Simulation summary

When Mo3ReS8 (Imm2) (-0.75% uniaxial strain along [100]) is calculated with PBE+D3(BJ), the calculated band gap is 0.00 eV. When CoPtCu2 (Pmmm) is calculated with WC, the calculated band gap is 0.00 eV. When Sc2InGaO6 (R3) (R3 ordering, 62% unlike pairs) is calculated with PBE0, the calculated band gap is 5.26 eV. We ran HSE06@PBE on antifluorite Li2Se and found that its calculated band gap is 3.78 eV.